Calculated properties

OsAl (space group Pm-3m), Zn migration by the vacancy mechanism, on Os's site, paired with a vacancy of Os / RPBE on r²SCAN geometries (remark: not checked against measurements) / solute-vacancy binding energy (positive if they attract): 0.26 eV
V2N (space group #162), Y diffusion via vacancies, on V's site, paired with a vacancy of V / optB86b-vdW on r²SCAN geometries (remark: not checked against measurements) / solute-vacancy binding energy (positive if they attract): 1.21 eV
TaB2 (space group P6/mmm), Zr migration by the vacancy mechanism, on Ta's site, paired with a vacancy of Ta / optB86b-vdW on r²SCAN geometries (remark: not checked against measurements) / solute-vacancy binding energy (positive if they attract): 0.00 eV
RhAl (space group #221), Fe diffusion via vacancies, on Al's site, paired with a vacancy of Al / RPBE on r²SCAN geometries (remark: not checked against measurements) / solute-vacancy binding energy (positive if they attract): -0.06 eV
RhSi (space group Pnma), Cu migration by the vacancy mechanism, on Si's site, paired with a vacancy of Si, axes b < a < c / PBEsol on r²SCAN geometries (remark: not checked against measurements) / solute-vacancy binding energy (positive if they attract): 0.10 eV
RuSi (space group Pm-3m), In migration by the vacancy mechanism, on Si's site, paired with a vacancy of Si / optB86b-vdW on r²SCAN geometries (remark: not checked against measurements) / solute-vacancy binding energy (positive if they attract): 0.16 eV
RuAl (space group #221), vanadium diffusion via vacancies, starting from V on Ru's site and a vacancy of Ru, whose lowest pair has V moved to Al's site / DFT (r2SCAN) (remark: not checked against measurements; the host rearranges differently round the pair and the lone vacancy) / solute-vacancy binding energy (positive if they attract): 0.69 eV
NbB2 (space group P6/mmm), Hf migration by the vacancy mechanism, on Nb's site, paired with a vacancy of Nb / DFT (r2SCAN) (remark: not checked against measurements; the ideal crystal is unstable in this method) / solute-vacancy binding energy (positive if they attract): 0.03 eV
HfN (space group Fm-3m), Zr migration by the vacancy mechanism, on Hf's site, paired with a vacancy of Hf / optB86b-vdW on r²SCAN geometries (remark: not checked against measurements) / solute-vacancy binding energy (positive if they attract): -0.01 eV
WSi2 (space group I4/mmm), Re migration by the vacancy mechanism, on W's site, paired with a vacancy of W / PBEsol on r²SCAN geometries (remark: not checked against measurements; may not be converged with the cell's size; a structure wasn't relaxed in its final electronic state) / solute-vacancy binding energy (positive if they attract): 0.13 eV
TiAl3 (space group I4/mmm), W migration by the vacancy mechanism, starting from W on Al's site and a vacancy of Al, whose lowest pair has W moved to Ti's site / PBEsol on r²SCAN geometries (remark: not checked against measurements; a lower, disordered structure isn't counted; the host rearranges differently round the pair and the lone vacancy) / solute-vacancy binding energy (positive if they attract): 0.59 eV
VN (space group #187), Re diffusion via vacancies, on V's site, paired with a vacancy of V / PBEsol on r²SCAN geometries (remark: not checked against measurements) / solute-vacancy binding energy (positive if they attract): 0.51 eV